Simulation summary

When La3Ni2RhSn3 (space group #189) is calculated with r2SCAN, the calculated electronic band gap is 0.00 eV.
We ran r2SCAN+U on Pb2Mn2CrO9 (space group P-1) and found that its total magnetic moment per atom is 0.43 μ_B/atom.
We ran r2SCAN on CaPdN (space group #131) and found that its unscreened Drude plasma energy is 4.42 eV, its lowest of the three principal unscreened plasma energies is 1.23 eV, its lowest plasmon energy is 10.66 eV, its solar-weighted absorptance of an optically thick sample is 52 %, its daylight transmittance of a 10 nm film is 62 % and its width of the photon-energy range with hyperbolic dispersion is 0.77 eV.
We ran HSE06 on Tl2Cu2GeTe4 (space group #42) and found that its calculated lowest direct bandgap is 0.70 eV, its calculated Eg (with SOC) is 0.54 eV and its calculated minimum direct band gap with spin-orbit coupling is 0.57 eV.